| Formula | Symmetry | System | Method | Remark | Vacuum work function [eV] |
|---|---|---|---|---|---|
| (100) tetragonal Y₄SiAs₂Se surface | I4̄m2, tetragonal | film thickness 8.6 Å | PBEsol | - | 3.82 |
| (110) tetragonal Ir₅Ru surface | P4/mmm, tetragonal | film thickness 5.7 Å | LDA | - | 5.38 |
| (010) monoclinic NbHf₂VC₄ surface | C2/m, monoclinic | film thickness 4.7 Å | r2SCAN | - | 3.81 |
| tetragonal NbTiSe | P4/nmm, tetragonal | two-dimensional (2D) nanosheet, N = 2 layers | r2SCAN+D3(BJ) | - | 4.39 |
| (110) tetragonal FeNi₃ surface | P4/mmm, tetragonal | film thickness 7.0 Å | PBEsol | - | 4.84 |
| (110) B2 AlY surface | - | film thickness 10.1 Å | HSE06 | doubtful | 3.27 |
| (001) monoclinic Sn₂Au₃Ge₂ surface | C2/m, monoclinic | film thickness 12.5 Å | rev-vdW-DF2 | - | 4.60 |
| (001) orthorhombic CoY₃ surface | Pnma, orthorhombic | film thickness 15.4 Å | HSE06 | - | 3.27 |
| (100) tetragonal Pd₂Nb₅ surface | I4/mmm, tetragonal | film thickness 4.9 Å | rev-vdW-DF2 | - | 4.02 |
| (110) cubic AlPtRhMn surface | F4̄3m, cubic | film thickness 8.6 Å | HLE17 | - | 5.17 |
| (100) monoclinic NiRu₄Si₅ surface | C2/m, monoclinic | film thickness 5.9 Å | TM | - | 4.72 |
| CuAgYLa | - | (110) slab, film thickness ~8 Å | HSE12s | - | 3.09 |
| (110) tetragonal Cu₂Ni₃Co surface | P4mm, tetragonal | film thickness 5.2 Å | r2SCAN+rVV10 | - | 4.73 |
| Hf2NbTe6 | - | neutral Te vacancy (next to 1 Hf and 2 Nb) in a sheet, 27-atom cell | LDA | doubtful: the result may have an error that comes from the set-up or the analysis | 4.90 |
| Ti4C2SSe | P-6m2 | (11-20) surface, 4.8 Å film | PBEsol | - | 3.93 |
| (112̄0) rhombohedral NiPtCoSi₃ surface | R3m, rhombohedral | film thickness 3.7 Å | r2SCAN+rVV10 | doubtful: the cells may differ in a second way, such as a distortion that only some of them made, so their differences needn't come from the stated change | 4.90 |
| (112̄0) trigonal Al₂VHf₃C₂ surface | P3m1, trigonal | film thickness 4.7 Å | PBEsol | - | 3.65 |
| (112̄0) hexagonal PbAgLa surface | P6₃mc, hexagonal | film thickness 9.7 Å | HSE06 | - | 3.38 |
| AuAg5 | P4/mmm | (110) surface, 8.1 Å film | r2SCAN+D3(BJ)+SOC | - | 4.27 |
| (100) tetragonal GaCuSrN surface | P4/nmm, tetragonal | film thickness 15.0 Å | r2SCAN+SOC | - | 2.74 |
| (112̄0) rhombohedral Al₂Cu₂Co₃ surface | R3m, rhombohedral | film thickness 3.9 Å | PBEsol | - | 4.30 |
| (100) ThCr2Si2-type Ir₂TbSi₂ surface | - | film thickness 8.1 Å | r2SCAN | - | 4.37 |
| (100) orthorhombic Pt₅Ti surface | Cmmm, orthorhombic | film thickness 9.7 Å | AM05 | - | 4.97 |
| (010) PtSn4-type Sn₄Ir surface | - | film thickness 23.0 Å | PBEsol | - | 4.25 |